Computed values

crystal  symmetry  system  functional  remark  result
TeMoO₆  -  two-dimensional (2D) nanosheet, constrained to the WMoO₆ lattice  GGA-PBE  -  mean nearest-neighbor separation 1.828 Å; distance between the outermost atomic planes 6.629 Å; avg. NN distance at the Te site (5 neighbors) 1.951 Å
ordered AlSb₀.₇₅As₀.₂₅  Amm2  (001) biaxial strain, ε = +1.6%  PBE+D3  -  calculated energy gap 0.3 eV
HfW₂Mo₃N₆  P3̄m1  (112̄0) biaxial strain, ε = +0.75%  GGA-PBEsol  -  DOS within ~0.4 eV of EF 0.401 states/eV per atom; strain energy per atom 2.540 meV atom⁻¹; average in-plane stress (σxx + σyy)/2 (tensile > 0) 5.566 GPa
ordered Cd₀.₇₅Zn₀.₂₅  Pm3̄m  -  GGA-PBE  -  DOS within ~0.2 eV of EF 0.344 states/eV per atom
tetragonal pentamolybdenum trisilicide  I4/mcm  (001) biaxial strain, ε = +1%  AM05  -  DOS within ~0.4 eV of EF 0.623 states/eV per atom; strain energy per atom 4.632 meV atom⁻¹; average in-plane stress (σxx + σyy)/2 (tensile > 0) 5.178 GPa
Mg₂SbCl  R3m  -  r²SCAN  doubtful: it includes the strain energy of another functional's geometry  heat of formation -0.8 eV per atom
MnCo2Ni3  C2/m  -  MACE-MPA-0 (machine-learned potential)  -  Hill-averaged shear modulus GH 100.1 GPa; Young's modulus E in the Hill approximation 252.9 GPa
ordered Al₀.₇₅In₀.₂₅N  Cm  uniaxial ε_[010] = +1.5%, ε⊥ = 0  r²SCAN  -  mean nearest-neighbor separation 1.926 Å; minimum first-shell coordination distance d_min of In 2.089 Å; largest In–ligand distance in the first coordination shell 2.131 Å